Computed values

- W₃V₂Zr₂ (#166): r²SCAN calculated density 11.91 g/cc, ⟨d_NN⟩ 2.642 Å, unit cell dimension a 4.594 Å, c-axis lattice parameter 19.12 Å, mean bond length between the Zr site and its 14 nearest neighbours 2.983 Å
- Li2LaYSe4 (P2/m): r²SCAN calculated density 4.690 g/cc, ⟨d_NN⟩ 2.875 Å, unit cell dimension a 6.945 Å, b-axis length 4.180 Å, c-axis lattice parameter 7.253 Å, conventional unit cell angle β 110.4 degrees
- PbH4 (C2/c), at 8 GPa: r2SCAN+rVV10 calculated density 7.967 g/cc, ⟨d_NN⟩ 1.560 Å, mean bond length between the Pb site and its 4 nearest neighbours 2.259 Å
- TiPbO₃ (#74): GGA-PBEsol calculated density 7.711 g/cc, ⟨d_NN⟩ 2.034 Å, unit cell dimension a 5.297 Å, b-axis length 5.304 Å, c-axis lattice parameter 9.292 Å, average distance from Ti to its 6 nearest neighbors 1.978 Å [measured: TiPbO3 (P4mm): density 7.9 g/cm³ (single crystal)]
- AlSb (F-43m), +0.8% biaxial strain in the (110) plane: r²SCAN calculated density 4.132 g/cc, ⟨d_NN⟩ 2.683 Å, smallest first-neighbour distance of antimony 2.683 Å, longest Sb bond length in the first coordination shell 2.693 Å, strain perpendicular to the (110) plane -0.465 % [measured: unstrained AlSb (zincblende, F-43m): density 4.2 g/cm³]
- Nb₂InScS₈ (#3): HSE calculated density 3.901 g/cc, ⟨d_NN⟩ 2.399 Å, unit cell dimension a 5.743 Å, b-axis length 7.196 Å, c-axis lattice parameter 6.203 Å, conventional unit cell angle β 91.06 degrees
- TiPtGe (P63mc): r²SCAN calculated density 10.74 g/cc, ⟨d_NN⟩ 2.554 Å, unit cell dimension a 4.191 Å, c-axis lattice parameter 6.417 Å, mean bond length between the Ti site and its 14 nearest neighbours 2.964 Å
- IrNaRbCsCl₆ (#216): r²SCAN calculated density 4.007 g/cc, ⟨d_NN⟩ 2.654 Å, unit cell dimension a 10.23 Å, average distance from Rb to its 12 nearest neighbors 3.623 Å, average distance from Cs to its 12 nearest neighbors 3.623 Å
- GaCuPdLa (#160): r²SCAN calculated density 7.755 g/cc, ⟨d_NN⟩ 2.661 Å, unit cell dimension a 4.344 Å, c-axis lattice parameter 14.88 Å, mean bond length between the Pd site and its 7 nearest neighbours 2.702 Å
- WTaSe₂Te₂ (#187): r2SCAN+rVV10 calculated density 9.044 g/cc, ⟨d_NN⟩ 2.665 Å, unit cell dimension a 3.475 Å, c-axis lattice parameter 13.66 Å, mean bond length between the Ta site and its 6 nearest neighbours 2.760 Å
- ZrBa₂Li₂Se₄S (#8): r²SCAN calculated density 4.644 g/cc, ⟨d_NN⟩ 2.660 Å, unit cell dimension a 14.11 Å, b-axis length 4.152 Å, c-axis lattice parameter 10.14 Å, conventional unit cell angle β 118.8 degrees
- Rh₂LuCa (#123): r²SCAN calculated density 9.140 g/cc, ⟨d_NN⟩ 2.878 Å, unit cell dimension a 3.343 Å, c-axis lattice parameter 6.841 Å, mean bond length between the Lu site and its 8 nearest neighbours 2.837 Å
- In₂Ti₃ (#166): r²SCAN (remark: doubtful) calculated density 6.546 g/cc, ⟨d_NN⟩ 2.870 Å, unit cell dimension a 4.681 Å, c-axis lattice parameter 14.96 Å, mean bond length between the In site and its 14 nearest neighbours 3.106 Å
- BaSiN₂ (#122): HSE calculated density 5.607 g/cc, ⟨d_NN⟩ 2.009 Å, unit cell dimension a 5.516 Å, c-axis lattice parameter 7.532 Å, mean bond length between the Ba site and its 4 nearest neighbours 2.804 Å
- Ir₄ScSr (#216): GGA-PBEsol calculated density 14.29 g/cc, ⟨d_NN⟩ 2.793 Å, unit cell dimension a 7.483 Å, mean bond length between the Sc site and its 16 nearest neighbours 3.136 Å
- Ru₃Cr₅ (#123): r²SCAN calculated density 9.505 g/cc, ⟨d_NN⟩ 2.462 Å, unit cell dimension a 2.870 Å, c-axis lattice parameter 11.95 Å, mean first-shell distance at the Cr site 2.651 Å
- GaZn₂AgS₄ (#121): r²SCAN calculated density 4.419 g/cc, ⟨d_NN⟩ 2.328 Å, unit cell dimension a 5.553 Å, c-axis lattice parameter 10.64 Å, mean bond length between the Zn site and its 4 nearest neighbours 2.348 Å
- Ca₂SiO₄ (#11): r²SCAN calculated density 3.124 g/cc, ⟨d_NN⟩ 1.820 Å, unit cell dimension a 5.307 Å, b-axis length 6.992 Å, c-axis lattice parameter 5.474 Å, conventional unit cell angle β 115.6 degrees [measured: Ca2SiO4 (orthorhombic): density 2.97 g/cm³ (second of two orthorhombic forms listed)]
- GaZr₃ (#59): r²SCAN calculated density 6.825 g/cc, ⟨d_NN⟩ 2.949 Å, unit cell dimension a 5.055 Å, b-axis length 5.917 Å, c-axis lattice parameter 5.586 Å, mean bond length between the Zr site and its 12 nearest neighbours 3.102 Å
- Pb₃CaBa₂S₆ (#12): r²SCAN calculated density 5.510 g/cc, ⟨d_NN⟩ 2.947 Å, unit cell dimension a 7.493 Å, b-axis length 12.97 Å, c-axis lattice parameter 7.428 Å, conventional unit cell angle β 109.6 degrees
- PbO₂ (#141): r²SCAN calculated density 8.219 g/cc, ⟨d_NN⟩ 2.177 Å, unit cell dimension a 4.236 Å, c-axis lattice parameter 10.77 Å, mean bond length between the Pb site and its 6 nearest neighbours 2.179 Å [measured: PbO2 (tetragonal, P42/mnm): density 9.38 g/cm³]
- Hg₂C₂P₃N (#4): r2SCAN+rVV10 calculated density 5.069 g/cc, ⟨d_NN⟩ 1.732 Å, unit cell dimension a 6.003 Å, b-axis length 7.253 Å, c-axis lattice parameter 8.211 Å, conventional unit cell angle β 102.8 degrees
- B₃As₂Sb (#44): r²SCAN calculated density 5.584 g/cc, ⟨d_NN⟩ 2.098 Å, unit cell dimension a 3.491 Å, b-axis length 10.47 Å, c-axis lattice parameter 4.945 Å, mean bond length between the B site and its 4 nearest neighbours 2.142 Å
- BaPd2Ge (R-3m): r²SCAN calculated density 7.476 g/cc, ⟨d_NN⟩ 2.764 Å, unit cell dimension a 4.406 Å, c-axis lattice parameter 16.76 Å, mean bond length between the Ge site and its 6 nearest neighbours 2.591 Å
- GeSc2STe3 (R3m): r2SCAN+rVV10 calculated density 5.238 g/cc, ⟨d_NN⟩ 2.759 Å, unit cell dimension a 3.934 Å, c-axis lattice parameter 40.97 Å, mean bond length between the Sc site and its 6 nearest neighbours 2.786 Å
- ZnCoI₃Br (#1): rVV10 calculated density 4.607 g/cc, ⟨d_NN⟩ 2.537 Å, unit cell dimension a 5.790 Å, b-axis length 6.453 Å, c-axis lattice parameter 7.100 Å, mean bond length between the Co site and its 4 nearest neighbours 2.571 Å
- CuZnV₃ (#107): r²SCAN calculated density 7.200 g/cc, ⟨d_NN⟩ 2.521 Å, unit cell dimension a 3.021 Å, c-axis lattice parameter 14.24 Å, mean bond length between the Zn site and its 14 nearest neighbours 2.754 Å
- ordered HgSe₀.₂₅Te₀.₇₅ (#115): r²SCAN calculated density 7.724 g/cc, ⟨d_NN⟩ 2.791 Å, unit cell dimension a 4.591 Å, mean bond length between the Hg site and its 4 nearest neighbours 2.806 Å
- CsBrF₆ (#166): r²SCAN calculated density 3.611 g/cc, ⟨d_NN⟩ 2.053 Å, unit cell dimension a 5.773 Å, c-axis lattice parameter 15.62 Å, mean bond length between the Br site and its 6 nearest neighbours 1.880 Å
- Zn₆S₅O (#6): HSE calculated density 4.260 g/cc, ⟨d_NN⟩ 2.222 Å, unit cell dimension a 6.472 Å, b-axis length 3.744 Å, c-axis lattice parameter 9.393 Å, conventional unit cell angle β 103.2 degrees
- Ir₂NbCd (#123): r²SCAN calculated density 14.89 g/cc, ⟨d_NN⟩ 2.762 Å, unit cell dimension a 2.972 Å, c-axis lattice parameter 7.446 Å, mean bond length between the Ir site and its 12 nearest neighbours 2.863 Å
- SrGaP (P4/nmm): r²SCAN calculated density 3.828 g/cc, ⟨d_NN⟩ 2.517 Å, unit cell dimension a 4.325 Å, c-axis lattice parameter 8.733 Å, mean bond length between the Sr site and its 5 nearest neighbours 3.067 Å